Calculated properties

formula & symmetry & system & functional & result \\
\hline
Mg2HgTe3 & Imm2 & temperature: 600, bands: hse06, carriers: holes, doping: 19 & AMSET without the carriers' screening of phonons (r²SCAN's bands fitted to HSE06's, with spin-orbit coupling) & Seebeck coefficient with 10¹⁹ holes per cm³ at 600 K by AMSET 417 μV/K; peak power factor with holes at 600 K by AMSET 8.1 μW/(cm K²); peak power factor with holes at 600 K by AMSET along the best axis 11.3 μW/(cm K²); ratio of the best axis's peak power factor with holes at 600 K by AMSET to the worst axis's at that doping 1.9; peak figure of merit with holes at 600 K for an assumed lattice 0.36 \\
Th2Se5 & Pbcn & - & AMSET without the carriers' screening of phonons (r²SCAN's bands fitted to HSE06's, with spin-orbit coupling) & Seebeck coefficient with 10¹⁹ holes per cm³ at 600 K by AMSET 494 μV/K; rate at which polar phonons scatter holes in the pure crystal at 600 K 111.1 per ps; share of polar phonons in the pure crystal's scattering of holes at 600 K 67 %; conductivity with 10¹⁹ holes per cm³ at 600 K by AMSET 80 S/cm \\
Sb2SeS2 & R-3m & - & AMSET without the carriers' screening of phonons (r²SCAN's bands fitted to HSE06's, with spin-orbit coupling) & Seebeck coefficient with 10¹⁹ holes per cm³ at 600 K by AMSET 385 μV/K; rate at which polar phonons scatter holes in the pure crystal at 600 K 138.0 per ps \\
ordered Mg0.75Hg0.25Te & I-42m & temperature: 600, bands: hse06, carriers: holes, doping: 19 & AMSET without the carriers' screening of phonons (r²SCAN's bands fitted to HSE06's, with spin-orbit coupling) & Seebeck coefficient with 10¹⁹ holes per cm³ at 600 K by AMSET 422 μV/K; peak power factor with holes at 600 K by AMSET 8.1 μW/(cm K²); peak power factor with holes at 600 K by AMSET along the best axis 8.2 μW/(cm K²); ratio of the best axis's peak power factor with holes at 600 K by AMSET to the worst axis's at that doping 1.1; peak figure of merit with holes at 600 K for an assumed lattice 0.37 \\
RaTa8O14 & Pbam & temperature: 600, bands: hse06, carriers: holes, doping: 19 & AMSET without the carriers' screening of phonons (r²SCAN's bands fitted to HSE06's, without spin-orbit coupling) & Seebeck coefficient with 10¹⁹ holes per cm³ at 600 K by AMSET 566 μV/K; peak power factor with holes at 600 K by AMSET 2.6 μW/(cm K²); peak power factor with holes at 600 K by AMSET along the best axis 3.6 μW/(cm K²); ratio of the best axis's peak power factor with holes at 600 K by AMSET to the worst axis's at that doping 3.2; peak figure of merit with holes at 600 K for an assumed lattice 0.15 \\
PbCu2O2 & C2/c & temperature: 600, bands: hse06, carriers: holes, doping: 19 & AMSET without the carriers' screening of phonons (r²SCAN's bands fitted to HSE06's, with spin-orbit coupling) & Seebeck coefficient with 10¹⁹ holes per cm³ at 600 K by AMSET 585 μV/K; peak power factor with holes at 600 K by AMSET 5.9 μW/(cm K²); peak power factor with holes at 600 K by AMSET along the best axis 9.2 μW/(cm K²); ratio of the best axis's peak power factor with holes at 600 K by AMSET to the worst axis's at that doping 2.5; peak figure of merit with holes at 600 K for an assumed lattice 0.32 \\
InGeTe3 & R-3 & temperature: 600, bands: hse06, carriers: holes, doping: 19 & AMSET without the carriers' screening of phonons (r²SCAN's bands fitted to HSE06's, with spin-orbit coupling) & Seebeck coefficient with 10¹⁹ holes per cm³ at 600 K by AMSET 351 μV/K; peak power factor with holes at 600 K by AMSET 14.3 μW/(cm K²); peak power factor with holes at 600 K by AMSET along the best axis 17.7 μW/(cm K²); ratio of the best axis's peak power factor with holes at 600 K by AMSET to the worst axis's at that doping 2.1; peak figure of merit with holes at 600 K for an assumed lattice 0.62 \\
Bi2Te2Se & R-3m & - & AMSET without the carriers' screening of phonons (r²SCAN's bands fitted to HSE06's, with spin-orbit coupling) & Seebeck coefficient with 10¹⁹ holes per cm³ at 600 K by AMSET 326 μV/K; rate at which polar phonons scatter holes in the pure crystal at 600 K 90.2 per ps; share of polar phonons in the pure crystal's scattering of holes at 600 K 72 %; conductivity with 10¹⁹ holes per cm³ at 600 K by AMSET 133 S/cm \\
Zn2SnO4 & P4122 & temperature: 600, bands: hse06, carriers: holes, doping: 19 & AMSET without the carriers' screening of phonons (r²SCAN's bands fitted to HSE06's, with spin-orbit coupling) & Seebeck coefficient with 10¹⁹ holes per cm³ at 600 K by AMSET 636 μV/K; peak power factor with holes at 600 K by AMSET 5.8 μW/(cm K²); peak power factor with holes at 600 K by AMSET along the best axis 6.3 μW/(cm K²); ratio of the best axis's peak power factor with holes at 600 K by AMSET to the worst axis's at that doping 1.3; peak figure of merit with holes at 600 K for an assumed lattice 0.33 \\
InSbSe & Pnma & temperature: 600, bands: hse06, carriers: holes, doping: 19 & AMSET without the carriers' screening of phonons (r²SCAN's bands fitted to HSE06's, with spin-orbit coupling) & Seebeck coefficient with 10¹⁹ holes per cm³ at 600 K by AMSET 393 μV/K; peak power factor with holes at 600 K by AMSET 8.3 μW/(cm K²); peak power factor with holes at 600 K by AMSET along the best axis 11.1 μW/(cm K²); ratio of the best axis's peak power factor with holes at 600 K by AMSET to the worst axis's at that doping 2.4; peak figure of merit with holes at 600 K for an assumed lattice 0.39 \\
As2Te2Se & R-3m & - & AMSET without the carriers' screening of phonons (r²SCAN's bands fitted to HSE06's, with spin-orbit coupling) & Seebeck coefficient with 10¹⁹ holes per cm³ at 600 K by AMSET 421 μV/K; rate at which polar phonons scatter holes in the pure crystal at 600 K 85.3 per ps \\
orthorhombic germanium selenide & - & - & AMSET without the carriers' screening of phonons (r²SCAN's bands fitted to HSE06's, with spin-orbit coupling) & Seebeck coefficient with 10¹⁹ holes per cm³ at 600 K by AMSET 420 μV/K; rate at which polar phonons scatter holes in the pure crystal at 600 K 117.8 per ps; share of polar phonons in the pure crystal's scattering of holes at 600 K 86 %; conductivity with 10¹⁹ holes per cm³ at 600 K by AMSET 21 S/cm \\